Simulation summary

Task: estimate the r²SCAN result for the (321) surface of Nb6BiSb [Pm-3].
Answer: γ_surf 2.04 J m⁻²

Task: estimate the r²SCAN result for a zirconium monotelluride(105) slab [I4₁md].
Answer: γ_surf 1.12 J m⁻²

Task: estimate the r²SCAN result for monazite-type calcium selenate.
Answer: optical dielectric constant calculated with r2SCAN 2.98

Q: What does r²SCAN+rVV10 give for C₁₃Bi₂₄ [P3̄]?
A: The theoretical density is 8.51 g/cm^3, the atomisation energy per atom is 4.33 eV per atom and the electronic density of states at the Fermi level N(EF) is 0.08 per eV per atom.

Task: estimate the r²SCAN+rVV10 result for LaBiSnO₆ [P2/c].
Answer: theoretical density 7.58 g/cm^3 and atomisation energy per atom 5.17 eV per atom

Task: estimate the r²SCAN+rVV10 result for KAuSe₂ [P4/mbm].
Answer: formation energy -0.68 eV per atom

Task: estimate the r²SCAN+U result for NiSc2O4 [P4122].
Answer: total magnetic moment per atom 0.00 μB/atom

Task: estimate the r²SCAN+rVV10 result for WNi₃P₅ [Pm].
Answer: formation energy ΔEcp relative to the most competing phases 38 meV/atom and electronic density of states at the Fermi level N(EF) 0.28 per eV per atom

Task: estimate the r²SCAN result for LaAu₂InO₄ [P1̄] (NM calculation).
Answer: formation energy -1.75 eV per atom

Q: What does r²SCAN give for a K₂Na₇Sb₃(103) slab [I4/mmm]?
A: The γ_surf is 0.33 J m⁻².

Task: estimate the r²SCAN result for Fe₂MnSn [Cmcm].
Answer: average volume per atom 14.6 Å3/atom

Q: What does r²SCAN give for Mn₂Fe₂Co [R3m]?
A: The total magnetic moment per atom is 0.00 μB/atom.

Task: estimate the r²SCAN result for Hf₂MnZn₃ [P6₃/mmc].
Answer: formation energy -0.28 eV per atom

Task: estimate the r²SCAN+rVV10 result for Ti₂SnO₅ [C2/m].
Answer: formation energy -2.85 eV per atom

Task: estimate the r²SCAN result for the (01-11) surface of SrSi8 [P-3m1].
Answer: γ_surf 1.16 J m⁻²

Task: estimate the r²SCAN+U result for Mn₂AlO₂F₃ [P1̄].
Answer: average volume per atom 12.0 Å3/atom

Task: estimate the G₀W₀@HSE06 with spin-orbit coupling result for Na₂HgGe [Cmcm] (start: HSE06).
Answer: G0W0 class margin 0.27 eV, signed inversion gap at the G0W0 level (negative when bands are inverted) -0.54 eV and lasting inversion energy E_inv at the G_0W_0 level -0.27 eV

Q: What does r²SCAN give for MoCrB₄ [R3̄m]?
A: The formation energy is -0.40 eV per atom.

Q: What does r²SCAN+U give for CuCrTiO₄ [C2/m] (remark: the magnetic order is undecided)?
A: The total magnetic moment per atom is 0.09 μB/atom.

Task: estimate the r²SCAN+U result for Ti₃V₂O₈ [P4₂/nnm].
Answer: incompressibility 150 GPa

Task: estimate the r²SCAN result for a beryllium sulfide(101̄0) slab [P6₃mc].
Answer: γ_surf 0.83 J m⁻²

Task: estimate the r²SCAN result for Mn₃FeGe₃ [Cm].
Answer: maximum magnetic moment on an individual atom 3.50 μB, magnetic polarization J 0.00 T, modulus of the electron spin polarization P(EF) 0.00 % and energy of the lowest non-ferromagnetic order relative to the ferromagnetic state -7 meV per magnetic atom

Q: What does r²SCAN give for Co₄CuC₄ [R3m]?
A: The average volume per atom is 10.5 Å3/atom.

Q: What does r²SCAN+U give for BaNi₂TiO₆ [C2/m]?
A: The formation energy is -2.11 eV per atom.

Q: What does HSE06 give for CuMg₄V₂O₁₀ [P1]?
A: The theoretical E_gap is 2.86 eV.

Task: estimate the r²SCAN result for a NaSrNbVO₆(102) slab [I4₁22].
Answer: γ_surf 1.14 J m⁻²

Q: What does r²SCAN give for ordered BeAs₀.₅P₁.₅ [Imm2]?
A: The average volume per atom is 16.4 Å3/atom.

Task: estimate the r²SCAN result for CrGe₂ [Pnma].
Answer: maximum magnetic moment on an individual atom 2.59 μB, magnetic polarization J 0.00 T, modulus of the electron spin polarization P(EF) 0.00 % and energy of the lowest non-ferromagnetic order relative to the ferromagnetic state -74 meV per magnetic atom

Q: What does r²SCAN give for Ga₅Ge₂ [Pnma] (NM calculation)?
A: The theoretical density is 4.82 g/cm^3 and the atomisation energy per atom is 3.11 eV per atom.

Task: estimate the r²SCAN result for a Ta₄Mn₅CoAl₂(110) slab [C2/m].
Answer: γ_surf 2.62 J m⁻²

Task: estimate the r²SCAN+rVV10 result for YTaF8 [P-1].
Answer: average volume per atom 12.6 Å3/atom

Q: What does r²SCAN give for Y₃Cu₄ [R3̄]?
A: The average volume per atom is 19.7 Å3/atom.